{"formula": "Cu(CH3N(CH3)CH2C(CH3)O) adsorbed on Al-terminated θ-CuAl2(001)", "xc": "rev-vdW-DF2", "shortest bond from adsorbate Cu to surface Cu [Å]": 2.33, "nearest surface Al distance from adsorbate Cu [Å]": 2.44, "nearest surface Al distance from adsorbate C [Å]": 2.14, "nearest surface Al distance from adsorbate O [Å]": 1.88, "maximum C-C bond length within the adsorbate [Å]": 1.54, "adsorbate C–O bond length [Å]": 1.53}
{"formula": "amorphous SiO2 of ordinary density, built by bond switching", "case": "reaction Si-O + HF → Si-F + H-O of one molecule with one Si-O bond, at one 1.63 Å bond picked as typical, with the attacked Si bonded to 4 O, and the leaving O to 2 Si at an angle of 130° to the bond", "xc": "rev-vdW-DF2 on r²SCAN+rVV10 geometries", "remark": "the same calculation in r2SCAN+rVV10 missed its lab check on reaction energies; the glass is a bond-switching model", "reaction energy relative to the gas-phase molecule and the pristine glass (negative = exothermic) [eV]": -0.02}
{"formula": "reaction AlH(acac)* → Al(acac)* + H* on Al/Sc-terminated Al3Sc(111)", "case": "acac: acetylacetonate", "xc": "RPBE//rev-vdW-DF2", "remark": "this method puts whole depositions too far uphill", "ΔE of reaction with adsorbates at infinite separation [eV]": -0.03}
{"formula": "Ni at the coincidence interface of Mo(001) with TiN(001)", "case": "one solute atom per 0.79 nm², matched at 8:9 surface cells, rotated by 45°, TiN strained by -0.7% and -0.7%", "xc": "DFT-PBEsol", "remark": "the same calculation in r2SCAN missed its lab check; an idealized interface, with no sites tried inside the TiN", "Δ(2γ_int) per solute atom in the Rice-Wang model, solute on the TiN fracture surface (negative = embrittling) [eV]": 4.00}
{"formula": "initially bare Mo(110), after adsorbing 28.6 H per nm²", "case": "reaction H(g) → H(surface), 0.84 nm² cell", "xc": "r²SCAN+rVV10", "remark": "this method missed its lab check; a rebuilt layer, which a real surface needn't reach", "mean ΔE_rxn from zero up to this coverage [eV]": -2.69}
{"formula": "single F atom on freestanding 1L h-BN with one V_B defect", "case": "at the landing position", "xc": "HSE06-D3(BJ) on r²SCAN+rVV10 geometries", "size of the largest atomic moment that opposes the main one (in its PAW sphere) [μB]": 0.62, "size of the largest atomic moment (in its PAW sphere) [μB]": 0.62, "computed Eg at Γ (71-atom periodic sheet) [eV]": 2.94}
{"formula": "process e⁻ + SiCl2(OSiH3) → SiCl2 + SiH3O⁻ (dissociative attachment, gas phase)", "xc": "PBE0-D3(BJ)//ωB97X-D3(BJ)", "remark": "not checked against measurements", "0 K thermochemical threshold energy [eV]": 0.73}
{"formula": "GaSb", "sg": "F-43m", "case": "intrinsic Frank partial, Burgers vector b = 1/3⟨111⟩, dislocation line ∥ ⟨110⟩, stacking fault plane (111), most stable core found, periodic dipole array, core–core distance 18 Å", "xc": "dielectric-dependent r²SCAN hybrid on r²SCAN geometries", "remark": "not checked against measurements; a split core, whose energy depends on the cell", "total energy per unit length of dislocation line, E_core + Eel + ESF, Ga/Sb core average [eV/Å]": 0.718}